Formula  Space group  Case  Functional  Remark  Result
GaAl2B2N5  Imm2  -  r2SCAN meta-GGA  -  longest distance from N to its first shell of neighbours 1.925 Å
GaAl2N3  Imm2  P = 6 GPa  r2SCAN meta-GGA  -  longest distance from N to its first shell of neighbours 1.943 Å; change in volume -2.715 %
B2NP  Pmn21  P = 3 GPa  r2SCAN meta-GGA  -  longest distance from N to its first shell of neighbours 1.714 Å; change in volume -1.276 %
Al4NAs3  Amm2  -  r2SCAN meta-GGA  -  longest distance from N to its first shell of neighbours 2.181 Å
AlB2N3  P3m1  +1% [11-20] uniaxial strain, lateral dimensions fixed  r2SCAN meta-GGA  doubtful: a label or description may not fit the structure that was computed  longest distance from N to its first shell of neighbours 1.691 Å
CH2N4  P1  P = 6 GPa  rVV10  -  longest distance from N to its first shell of neighbours 1.363 Å; change in volume -18.37 %
GaAlB2N4  Pm  biaxially strained by -3% in the (010) plane  r2SCAN meta-GGA  -  longest distance from N to its first shell of neighbours 1.684 Å; strain normal to the (010) plane 1.709 %
Al3NP2  Imm2  P = 5 GPa  HSE06 hybrid DFT  -  longest distance from N to its first shell of neighbours 1.999 Å; change in volume -3.935 %
Al2NP  Pmn21  biaxially strained by +2% in the (001) plane  r2SCAN meta-GGA  -  longest distance from N to its first shell of neighbours 2.049 Å; strain normal to the (001) plane -1.115 %
La4N2S3  C2/c  -1.5% uniaxial deformation along [010]  r2SCAN meta-GGA  -  longest distance from N to its first shell of neighbours 2.382 Å; mean transverse strain 0.580 %
Sc2AlN3  Immm  -1.5% uniaxial strain along [001]  HSE06 hybrid DFT  -  longest distance from N to its first shell of neighbours 2.230 Å; mean transverse strain 0.303 %
In3GaN2As2  Cm  biaxially strained by +0.5% in the (010) plane  r2SCAN meta-GGA  -  longest distance from N to its first shell of neighbours 2.264 Å; strain normal to the (010) plane -0.318 %
GaAlN2  Pmc21  -1% biaxial strain in the (001) plane  r2SCAN meta-GGA  -  longest distance from N to its first shell of neighbours 1.961 Å; strain normal to the (001) plane 0.497 %
ScGaAl2N4  Pm  -0.5% biaxial strain in the (100) plane  r2SCAN meta-GGA  -  longest distance from N to its first shell of neighbours 2.128 Å; strain normal to the (100) plane 0.447 %
In4AlGaN6  Pm  +1% uniaxial deformation along [100]  HSE06 hybrid DFT  -  longest distance from N to its first shell of neighbours 2.190 Å; mean transverse strain -0.290 %
Sc2InN3  Immm  biaxially strained by +0.8% in the (010) plane  r2SCAN meta-GGA  -  longest distance from N to its first shell of neighbours 2.357 Å; strain normal to the (010) plane -0.593 %
InGa2NAs2  Imm2  -  r2SCAN meta-GGA  -  longest distance from N to its first shell of neighbours 2.242 Å
In2Al2N3As  Cmm2  P = 4.5 GPa  r2SCAN meta-GGA  -  longest distance from N to its first shell of neighbours 2.192 Å; change in volume -3.215 %
InAlN2  Pmn21  +1.6% uniaxial deformation along [010]  r2SCAN meta-GGA  -  longest distance from N to its first shell of neighbours 2.186 Å; mean transverse strain -0.499 %
GaAl3N4  C2/m  biaxially strained by -2% in the (001) plane  r2SCAN meta-GGA  -  longest distance from N to its first shell of neighbours 2.097 Å; strain normal to the (001) plane 1.261 %
BN  Fmm2  P = 1.5 GPa  r²SCAN+rVV10  -  longest distance from N to its first shell of neighbours 1.443 Å; change in volume -3.310 %
Y2C3N6  C2/m  biaxially strained by +2.4% in the (001) plane  r2SCAN meta-GGA  -  longest distance from N to its first shell of neighbours 1.240 Å; strain normal to the (001) plane -0.807 %
CN6O  Pnma  P = 8 GPa  r²SCAN+D3(BJ)  -  longest distance from N to its first shell of neighbours 1.386 Å; change in volume -23.81 %
NiC2N2SeS  Cm  +1.5% uniaxial deformation along [010]  r²SCAN+rVV10  -  longest distance from N to its first shell of neighbours 1.166 Å; mean transverse strain -0.358 %
CN  Pnnm  +0.8% biaxial strain in the (010) plane  r2SCAN meta-GGA  -  longest distance from N to its first shell of neighbours 1.485 Å; strain normal to the (010) plane -0.427 %
NSe2O  P-1  -  r²SCAN+D3(BJ)  -  longest distance from N to its first shell of neighbours 1.817 Å
PNO  Cc  biaxially strained by +2% in the (001) plane  HSE06 hybrid DFT  -  longest distance from N to its first shell of neighbours 1.551 Å; strain normal to the (001) plane -1.073 %
GaScIn2N4  Cm  biaxially strained by -1% in the (100) plane  HSE06 hybrid DFT  -  longest distance from N to its first shell of neighbours 2.350 Å; strain normal to the (100) plane 0.491 %
YScIn2N4  Pmm2  -  r2SCAN meta-GGA  -  longest distance from N to its first shell of neighbours 2.432 Å
Hf2ZrN  Cmmm  -  r2SCAN meta-GGA  -  longest distance from N to its first shell of neighbours 2.430 Å
GeSiN2O  Cm  +1% biaxial strain in the (001) plane  r2SCAN meta-GGA  -  longest distance from N to its first shell of neighbours 1.845 Å; strain normal to the (001) plane -0.616 %
Sc2InAlN4  Pm  +2% uniaxial deformation along [010]  r2SCAN meta-GGA  -  longest distance from N to its first shell of neighbours 2.210 Å; mean transverse strain -0.878 %